Computed values

Q: What does Boltzmann equation in PET-MAD, on a structure that the potential relaxed and DFT didn't give for ThP2 (P21/m) (temperature: 300)?
A: The mean width of the phonons, as a share of their frequency, at 300 K by the Boltzmann equation in a learned potential is 11.2 %.

Task: estimate the Boltzmann equation in PET-MAD, on a structure that the potential relaxed and DFT didn't result for Cs2K3TlO4 (#26) (temperature: 300).
Answer: mean width of the phonons, as a share of their frequency, at 300 K by the Boltzmann equation in a learned potential 9.6 %

Q: What does Boltzmann equation in PET-MAD, on a structure that the potential relaxed and DFT didn't give for Ca3Cd3Te2O12 (#230) (temperature: 300)?
A: The mean width of the phonons, as a share of their frequency, at 300 K by the Boltzmann equation in a learned potential is 72.6 %.

Q: What does Boltzmann equation in PET-MAD, on a structure that the potential relaxed and DFT didn't give for LuRhO3 (#62) (temperature: 300)?
A: The mean width of the phonons, as a share of their frequency, at 300 K by the Boltzmann equation in a learned potential is 9.4 %.